DFT results

r2SCAN + Landauer transport gives the Σ27 (115)[1-10] symmetric tilt GB in fcc Cu containing Ti (dopant on Cu site, 1.0 dopant atoms/nm²) (remark: this method missed its lab check on pure metals' clean boundaries; may depend on the cell's size; may not be converged; the boundary changed form in its last relaxation) an additional specific resistance due to the solute of 0.156 fΩ m², a RA product of 0.277 fΩ m², a ⟨R⟩, average electron reflection probability of 23.8 % and a specific Landauer conductance (per unit area) of 0.8600 ×10¹⁵ S/m².

r2SCAN + Landauer transport predicts that Mg at the Σ7 (0001) twist grain boundary in hcp Ru (substituting for Ru, 2.26 solute atoms per nm²) (remark: this method missed its lab check on pure metals' clean boundaries; may not be converged) has an additional specific resistance due to the solute of 0.203 fΩ m², a RA product of 0.830 fΩ m², a ⟨R⟩, average electron reflection probability of 58.3 % and a specific Landauer conductance (per unit area) of 0.7028 ×10¹⁵ S/m².

LAK + Landauer transport predicts that the Ni-decorated Σ3(110) twist GB in bcc-Mo (dopant on Mo site, 4.75 dopant atoms/nm²) (remark: the same calculation in r2SCAN missed its lab check on pure metals' clean boundaries; may not be converged) has an additional specific resistance due to the solute of 0.008 fΩ m², a RA product of 0.799 fΩ m², a ⟨R⟩, average electron reflection probability of 47.1 % and a specific Landauer conductance (per unit area) of 0.5887 ×10¹⁵ S/m².

PBEsol+SOC + Landauer transport gives S at the Σ9 (114)[1-10] symmetric tilt grain boundary in bcc W (interstitial solute, areal density 4.69 nm⁻²) (remark: the same calculation in r2SCAN missed its lab check on pure metals' clean boundaries; the solute changed the boundary's structure; may not be converged) an additional specific resistance due to the solute of 0.55 fΩ m², a RA product of 2.15 fΩ m², a ⟨R⟩, average electron reflection probability of 63.4 % and a specific Landauer conductance (per unit area) of 0.2951 ×10¹⁵ S/m².

PBEsol + Landauer transport gives Co_Al substitutional defect at the Σ3 (112)/[1-10] symmetric tilt GB in L1₂ Al3Sc (solute coverage of 0.61 nm⁻²) (remark: the same calculation in r2SCAN missed its lab check on pure metals' clean boundaries; what a magnetic solute adds depends strongly on the functional; the functionals differ on the solute's moment; may not be converged; its magnetic state is unsure) an additional specific resistance due to the solute of 0.21 fΩ m², a RA product of 1.94 fΩ m², a ⟨R⟩, average electron reflection probability of 52.3 % and a specific Landauer conductance (per unit area) of 0.2692 ×10¹⁵ S/m².

r2SCAN + Landauer transport gives N at the Σ9 (114)[1-10] symmetric tilt grain boundary in fcc Ir (interstitial solute, areal density 0.8 nm⁻²) (remark: this method missed its lab check on pure metals' clean boundaries; a lower structure may exist; may not be converged) an additional specific resistance due to the solute of 0.001 fΩ m², a RA product of 0.551 fΩ m², a ⟨R⟩, average electron reflection probability of 53.0 % and a specific Landauer conductance (per unit area) of 0.9613 ×10¹⁵ S/m².

LAK + Landauer transport gives titanium replacing ruthenium at a Σ5 (210)[001] symmetrical tilt boundary in CsCl-structured RuAl (solute coverage of 0.84 nm⁻²) (remark: the same calculation in r2SCAN missed its lab check on pure metals' clean boundaries; may not be converged) an additional specific resistance due to the solute of 0.38 fΩ m², a RA product of 2.32 fΩ m², a ⟨R⟩, average electron reflection probability of 75.5 % and a specific Landauer conductance (per unit area) of 0.3249 ×10¹⁵ S/m².

PBEsol + Landauer transport gives θ-CuAl2 (211) twin boundary with Mo replacing Cu (solute coverage of 1.36 nm⁻²) (remark: the same calculation in r2SCAN missed its lab check on pure metals' clean boundaries; may include another fault beside the boundary; may not be converged) an additional specific resistance due to the solute of 0.136 fΩ m², a RA product of 1.00 fΩ m², a ⟨R⟩, average electron reflection probability of 49.8 % and a specific Landauer conductance (per unit area) of 0.4961 ×10¹⁵ S/m².

LAK + Landauer transport predicts that silver at the Σ3 (111) coherent twin boundary with a [1-10] tilt axis in fcc rhodium (dopant on Rh site, 1.33 dopant atoms/nm²) (remark: the same calculation in r2SCAN missed its lab check on pure metals' clean boundaries; may not be converged) has an additional specific resistance due to the solute of 0.0592 fΩ m², a RA product of 0.126 fΩ m², a ⟨R⟩, average electron reflection probability of 22.1 % and a specific Landauer conductance (per unit area) of 1.745 ×10¹⁵ S/m².

LAK + Landauer transport gives Σ3 (111)[1-10] symmetric tilt grain boundary of CsCl-structured NiAl with substitutional Ta on Ni sites (solute coverage of 1.76 nm⁻²) (remark: the same calculation in r2SCAN missed its lab check on pure metals' clean boundaries; may not be converged) an additional specific resistance due to the solute of 0.764 fΩ m², a RA product of 1.48 fΩ m², a ⟨R⟩, average electron reflection probability of 61.5 % and a specific Landauer conductance (per unit area) of 0.4148 ×10¹⁵ S/m².

PBEsol + Landauer transport predicts that Ni on Si sites of the (113) twin boundary in the C54 polymorph of TiSi2 (solute loading 2.79 atoms nm⁻², a the shortest axis, c the longest) (remark: the same calculation in r2SCAN missed its lab check on pure metals' clean boundaries; the solute changed the boundary's structure; may not be converged) has an additional specific resistance due to the solute of -0.080 fΩ m², a RA product of 1.58 fΩ m², a ⟨R⟩, average electron reflection probability of 48.6 % and a specific Landauer conductance (per unit area) of 0.3084 ×10¹⁵ S/m².

r2SCAN + Landauer transport predicts that interstitial O at the (101) twin boundary in MnP-type NiSi (0.99 solute atoms per nm²) (remark: this method missed its lab check on pure metals' clean boundaries; a lower structure may exist; may not be converged) has an additional specific resistance due to the solute of 0.63 fΩ m² and a RA product of 2.30 fΩ m².

PBEsol + Landauer transport gives Si at the Σ19 (331)[1-10] symmetric tilt grain boundary in fcc Al (substituting for Al, 5.75 solute atoms per nm²) (remark: the same calculation in r2SCAN missed its lab check on pure metals' clean boundaries; may not be converged) an additional specific resistance due to the solute of 0.003 fΩ m², a RA product of 0.341 fΩ m², a ⟨R⟩, average electron reflection probability of 33.2 % and a specific Landauer conductance (per unit area) of 0.9720 ×10¹⁵ S/m².